Computed values

model ruthenium native oxide, disordered RuO₂ on Ru(0001), OH density 3.8 per nm², tricarbonyl(trimethylenemethane)ruthenium adsorbed on a full inhibitor layer of bis(dimethylamino)dimethylsilane (bound by SiMe2(NMe2)2 + H* → SiC4H12N* + C2H7N; 1.9 per nm²), less one molecule per cell,, 1.57 nm² supercell, gas pressure 10 Pa by transition-state theory on r2SCAN+rVV10 (remark: not checked against measurements; one patch of a glass that a learned potential made; with estimated vibrations) -> log10 θ_mol,eq (fractional, non-reactive) at 250 °C -5.6
Al(dmap)(CH3) adsorbed on Al-terminated θ-CuAl2(001) precovered with 10.9 O per nm², 1.83 nm² cell, dmap: 1-dimethylamino-2-propoxide by optB88-vdW//rev-vdW-DF2 (remark: the same calculation in rev-vdW-DF2 missed its lab check on clean surfaces; the surface itself rearranges; the layer rearranges into a lower form than its reference) -> reaction energy of formation from solid aluminum and the gases CH₄, H₂O, NH₃ and H₂ 0.74 eV
wurtzite-type AlN with lanthanum substituted on 8.33% of the cation sites, (0001) film, -1% biaxial strain, Al₄₄La₄N₄₈ SQS cell, homogeneous polarization switching via the h-BN-like structure by r2SCAN+rVV10 (remark: not checked against measurements) -> polarization switching barrier 504.2 meV per formula unit, energy of the switched state relative to the initial state, with the dopant sites unchanged 0.8 meV per formula unit, P_s along c (ΔP/2) 132.0 μC/cm²
a free-standing (010) film of 12 cation layers cut from monoclinic (P21/c) ZrO2, bare by r2SCAN+rVV10 (remark: not checked against measurements; the k-mesh can miss a band edge) -> χ (bulk CBM, two-surface average) 3.91 eV